Calculated properties

At the Boltzmann equation in r²SCAN+U level, NaGdCu6O8 in Pm-3, no. 200 (remark: without scattering by spins) shows a ratio of the best direction's lattice thermal conductivity to the worst's at 300 K by the Boltzmann equation in r2SCAN+U of 1.00, a lattice thermal conductivity in its worst direction at 300 K by the Boltzmann equation in r2SCAN+U of 12.44 W/(m K) and a mean lattice thermal conductivity in r2SCAN+U at 300 K of 12.44 W/(m K).
At the Boltzmann equation in r²SCAN+U level, nickel(II) tellurite in Pnma, no. 62 (remark: without scattering by spins) shows a ratio of the best direction's lattice thermal conductivity to the worst's at 300 K by the Boltzmann equation in r2SCAN+U of 1.10, a lattice thermal conductivity in its worst direction at 300 K by the Boltzmann equation in r2SCAN+U of 4.39 W/(m K), a mean lattice thermal conductivity at 300 K by the Boltzmann equation in r2SCAN+U of 4.56 W/(m K) and a mean lattice thermal conductivity in r2SCAN+U at 300 K in grains of 20 nm of 2.3 W/(m K).
At the Boltzmann equation in r²SCAN+U level, Ba3Fe2O5 in Immm (remark: without scattering by spins) shows a ratio of the best direction's lattice thermal conductivity to the worst's at 300 K by the Boltzmann equation in r2SCAN+U of 1.37, a lattice thermal conductivity in its worst direction at 300 K by the Boltzmann equation in r2SCAN+U of 3.47 W/(m K) and a mean lattice thermal conductivity in r2SCAN+U at 300 K of 3.97 W/(m K).
At the Boltzmann equation in r²SCAN+U level, NiV3O8 in P1, no. 1 (remark: without scattering by spins) shows a ratio of the best direction's lattice thermal conductivity to the worst's at 300 K by the Boltzmann equation in r2SCAN+U of 1.28, a lattice thermal conductivity in its worst direction at 300 K by the Boltzmann equation in r2SCAN+U of 4.27 W/(m K), a mean lattice thermal conductivity at 300 K by the Boltzmann equation in r2SCAN+U of 4.81 W/(m K) and a mean lattice thermal conductivity in r2SCAN+U at 300 K in grains of 50 nm of 3.0 W/(m K).
At the Boltzmann equation in r²SCAN+U level, LaMoO3 in Pnma (remark: without scattering by spins) shows a ratio of the best direction's lattice thermal conductivity to the worst's at 300 K by the Boltzmann equation in r2SCAN+U of 1.08, a lattice thermal conductivity in its worst direction at 300 K by the Boltzmann equation in r2SCAN+U of 4.99 W/(m K) and a mean lattice thermal conductivity in r2SCAN+U at 300 K of 5.20 W/(m K).
According to Boltzmann equation in r²SCAN+U, AuCrO4 in P-1, no. 2 (remark: without scattering by spins) has a ratio of the best direction's lattice thermal conductivity to the worst's at 300 K by the Boltzmann equation in r2SCAN+U of 2.47, a lattice thermal conductivity in its worst direction at 300 K by the Boltzmann equation in r2SCAN+U of 6.11 W/(m K), a mean lattice thermal conductivity at 300 K by the Boltzmann equation in r2SCAN+U of 11.36 W/(m K) and a mean lattice thermal conductivity in r2SCAN+U at 300 K in grains of 20 nm of 3.61 W/(m K).
According to Boltzmann equation in r²SCAN+U, Ca2Cu3O5 in Cmmm, no. 65 (remark: without scattering by spins) has a ratio of the best direction's lattice thermal conductivity to the worst's at 300 K by the Boltzmann equation in r2SCAN+U of 1.49, a lattice thermal conductivity in its worst direction at 300 K by the Boltzmann equation in r2SCAN+U of 5.26 W/(m K) and a mean lattice thermal conductivity in r2SCAN+U at 300 K of 6.32 W/(m K).
At the Boltzmann equation in r²SCAN+U level, YCr(BO3)2 in R-3 (remark: without scattering by spins) shows a ratio of the best direction's lattice thermal conductivity to the worst's at 300 K by the Boltzmann equation in r2SCAN+U of 1.21, a lattice thermal conductivity in its worst direction at 300 K by the Boltzmann equation in r2SCAN+U of 10.68 W/(m K) and a mean lattice thermal conductivity in r2SCAN+U at 300 K of 12.19 W/(m K).
At the Boltzmann equation in r²SCAN+U level, MnFe3O5 in Cmcm, no. 63 (remark: without scattering by spins) shows a ratio of the best direction's lattice thermal conductivity to the worst's at 300 K by the Boltzmann equation in r2SCAN+U of 1.86, a lattice thermal conductivity in its worst direction at 300 K by the Boltzmann equation in r2SCAN+U of 3.74 W/(m K) and a mean lattice thermal conductivity in r2SCAN+U at 300 K of 5.15 W/(m K).
According to Boltzmann equation in r²SCAN+U, MoSi2O6 in C2/c, no. 15 (remark: without scattering by spins) has a ratio of the best direction's lattice thermal conductivity to the worst's at 300 K by the Boltzmann equation in r2SCAN+U of 1.85, a lattice thermal conductivity in its worst direction at 300 K by the Boltzmann equation in r2SCAN+U of 3.41 W/(m K), a mean lattice thermal conductivity at 300 K by the Boltzmann equation in r2SCAN+U of 4.65 W/(m K) and a mean lattice thermal conductivity in r2SCAN+U at 300 K in grains of 50 nm of 3.4 W/(m K).
According to Boltzmann equation in r²SCAN+U, LiNiAsO4 in Imma, no. 74 (remark: without scattering by spins) has a ratio of the best direction's lattice thermal conductivity to the worst's at 300 K by the Boltzmann equation in r2SCAN+U of 1.55, a lattice thermal conductivity in its worst direction at 300 K by the Boltzmann equation in r2SCAN+U of 8.90 W/(m K), a mean lattice thermal conductivity at 300 K by the Boltzmann equation in r2SCAN+U of 10.91 W/(m K) and a mean lattice thermal conductivity in r2SCAN+U at 300 K in grains of 20 nm of 4.5 W/(m K).
At the Boltzmann equation in r²SCAN+U level, 4H-BaSrMn2O6 (remark: without scattering by spins) shows a ratio of the best direction's lattice thermal conductivity to the worst's at 300 K by the Boltzmann equation in r2SCAN+U of 1.03, a lattice thermal conductivity in its worst direction at 300 K by the Boltzmann equation in r2SCAN+U of 4.64 W/(m K) and a mean lattice thermal conductivity in r2SCAN+U at 300 K of 4.69 W/(m K).
According to Boltzmann equation in r²SCAN+U, murdochite-type Ni6MnO8 (remark: without scattering by spins) has a ratio of the best direction's lattice thermal conductivity to the worst's at 300 K by the Boltzmann equation in r2SCAN+U of 1.00, a lattice thermal conductivity in its worst direction at 300 K by the Boltzmann equation in r2SCAN+U of 16.65 W/(m K), a mean lattice thermal conductivity at 300 K by the Boltzmann equation in r2SCAN+U of 16.65 W/(m K) and a mean lattice thermal conductivity in r2SCAN+U at 300 K in grains of 50 nm of 6.2 W/(m K).
At the Boltzmann equation in r²SCAN+U level, Li2BaMnV2O8 in P-3, no. 147 (remark: without scattering by spins) shows a ratio of the best direction's lattice thermal conductivity to the worst's at 300 K by the Boltzmann equation in r2SCAN+U of 1.15, a lattice thermal conductivity in its worst direction at 300 K by the Boltzmann equation in r2SCAN+U of 2.81 W/(m K) and a mean lattice thermal conductivity in r2SCAN+U at 300 K of 3.10 W/(m K).
At the Boltzmann equation in r²SCAN+U level, ferrous dithionate in P-1, no. 2 (remark: without scattering by spins) shows a ratio of the best direction's lattice thermal conductivity to the worst's at 300 K by the Boltzmann equation in r2SCAN+U of 1.57, a lattice thermal conductivity in its worst direction at 300 K by the Boltzmann equation in r2SCAN+U of 1.67 W/(m K) and a mean lattice thermal conductivity in r2SCAN+U at 300 K of 2.08 W/(m K).
At the Boltzmann equation in r²SCAN+U level, MnSb2O4 in P4_2/mbc, no. 135 (remark: without scattering by spins) shows a ratio of the best direction's lattice thermal conductivity to the worst's at 300 K by the Boltzmann equation in r2SCAN+U of 1.33, a lattice thermal conductivity in its worst direction at 300 K by the Boltzmann equation in r2SCAN+U of 2.43 W/(m K) and a mean lattice thermal conductivity in r2SCAN+U at 300 K of 2.70 W/(m K).
At the Boltzmann equation in r²SCAN+U level, MnTaO4 in P-1 (remark: without scattering by spins) shows a ratio of the best direction's lattice thermal conductivity to the worst's at 300 K by the Boltzmann equation in r2SCAN+U of 2.00, a lattice thermal conductivity in its worst direction at 300 K by the Boltzmann equation in r2SCAN+U of 5.53 W/(m K) and a mean lattice thermal conductivity at 300 K by the Boltzmann equation in r2SCAN+U of 8.50 W/(m K).
At the Boltzmann equation in r²SCAN+U level, GaMoO3 in C2/c, no. 15 (remark: without scattering by spins) shows a ratio of the best direction's lattice thermal conductivity to the worst's at 300 K by the Boltzmann equation in r2SCAN+U of 1.48, a lattice thermal conductivity in its worst direction at 300 K by the Boltzmann equation in r2SCAN+U of 11.83 W/(m K) and a mean lattice thermal conductivity in r2SCAN+U at 300 K of 14.5 W/(m K).
At the Boltzmann equation in r²SCAN+U level, Fe13O15 in P-1, no. 2 (remark: without scattering by spins) shows a ratio of the best direction's lattice thermal conductivity to the worst's at 300 K by the Boltzmann equation in r2SCAN+U of 1.31, a lattice thermal conductivity in its worst direction at 300 K by the Boltzmann equation in r2SCAN+U of 3.16 W/(m K) and a mean lattice thermal conductivity in r2SCAN+U at 300 K of 3.68 W/(m K).
At the Boltzmann equation in r²SCAN+U level, Cu7V6O19 in P-1, no. 2 (remark: without scattering by spins) shows a ratio of the best direction's lattice thermal conductivity to the worst's at 300 K by the Boltzmann equation in r2SCAN+U of 1.42, a lattice thermal conductivity in its worst direction at 300 K by the Boltzmann equation in r2SCAN+U of 1.78 W/(m K) and a mean lattice thermal conductivity in r2SCAN+U at 300 K of 2.10 W/(m K).
According to Boltzmann equation in r²SCAN+U, NiO in Fm-3m (remark: without scattering by spins) has a ratio of the best direction's lattice thermal conductivity to the worst's at 300 K by the Boltzmann equation in r2SCAN+U of 1.00, a lattice thermal conductivity in r2SCAN+U at 300 K in the worst direction of 41.9 W/(m K) and a mean lattice thermal conductivity at 300 K by the Boltzmann equation in r2SCAN+U of 41.94 W/(m K). Measurements on it find a thermal conductivity of 0.4 W/(cm K), or 40 W/(m K) (273 K).
According to Boltzmann equation in r²SCAN+U, Cu2CoB2O6 in P2_1/c, no. 14 (remark: without scattering by spins) has a ratio of the best direction's lattice thermal conductivity to the worst's at 300 K by the Boltzmann equation in r2SCAN+U of 2.08, a lattice thermal conductivity in its worst direction at 300 K by the Boltzmann equation in r2SCAN+U of 2.60 W/(m K) and a mean lattice thermal conductivity in r2SCAN+U at 300 K in grains of 50 nm of 2.7 W/(m K).
According to Boltzmann equation in r²SCAN+U, σ-dinickel diphosphate (remark: without scattering by spins) has a ratio of the best direction's lattice thermal conductivity to the worst's at 300 K by the Boltzmann equation in r2SCAN+U of 1.14, a lattice thermal conductivity in its worst direction at 300 K by the Boltzmann equation in r2SCAN+U of 3.06 W/(m K) and a mean lattice thermal conductivity at 300 K by the Boltzmann equation in r2SCAN+U of 3.33 W/(m K).
At the Boltzmann equation in r²SCAN+U level, MgNiAs2O7 in P2_1/c, no. 14 (remark: without scattering by spins) shows a ratio of the best direction's lattice thermal conductivity to the worst's at 300 K by the Boltzmann equation in r2SCAN+U of 1.46, a lattice thermal conductivity in r2SCAN+U at 300 K in the worst direction of 2.86 W/(m K) and a mean lattice thermal conductivity at 300 K by the Boltzmann equation in r2SCAN+U of 3.50 W/(m K).